Simulation summary

* (2×1) Si0.5Ge0.5(100) with one hydrogen atom chemisorbed on each atom of the surface dimers, etch step (*Ge)2(*GeH)SiH + HF(g) → (*Ge)(*GeH)SiHF + *GeH (HF breaking the Si-Ge back bond), Si site with initial bond lengths Si-H 1.49 Å and Si-Ge 2.38, 2.39, 2.45 Å, breaking the 2.39 Å bond, 1.22 nm² cell: rev-vdW-DF2//r²SCAN+rVV10 (remark: r2SCAN+rVV10 missed its lab check on barriers; one random arrangement of the alloy) E_act (adsorbed reactants → TS) 1.48 eV, energy of the transition state with respect to the infinitely separated reactants 1.27 eV, energy barrier for the reverse reaction 1.68 eV, effective activation energy Ea,eff (greatest rise from any state to any later state) 1.48 eV
* Mo(NH2)(HI)I3 adsorbed on Mo/N-terminated β-Mo2N(001): r²SCAN+rVV10//rev-vdW-DF2 (remark: the same calculation in rev-vdW-DF2 missed its lab check; the program warned about an electronic state; some starts fell apart, so it may be short-lived) formation energy referenced to solid Mo and gas-phase HI, NH3 and H2 -7.72 eV
* amorphous InGaZnO4 with a low mass density of 4.75 g cm⁻³, O atom (bonded to 2 Ga and 1 Zn; 3.13 Å from the defect) at an O vacancy (charge 0; the missing O was bonded to 2 In and 1 Ga; nearest metals Ga at 1.9 Å, In at 1.9 Å, In at 2.4 Å, Zn at 3.3 Å and Zn at 3.4 Å): LAK on r²SCAN geometries (remark: such values missed their lab check; a learned potential made the glass; the structure isn't a minimum in HSE06) ¹⁷O C_Q 5.27 MHz
* β-Ga2O3 (C2/m) with Ta on 1.67% of the Ga sites (6.3×10²⁰ cm⁻³), periodic array of neutral dopants, site beside 6 O, at the undoped r2SCAN lattice, no spin-orbit coupling: TASK on r²SCAN geometries (remark: not checked against measurements) EF relative to the CB edge (undoped host, rigid bands, equal number of added electrons) 0.773 eV, g(EF) of the undoped host in the rigid-band model at equal electron concentration 1.4e+21 per eV per cm³